At the LDA level, Cd4PbTe5 (space group #12) shows a formation energy per atom of -0.25 eV/atom. According to PBEsol, Cs2SnAs2 (space group Ibam) has a formation energy per atom of -0.45 eV/atom.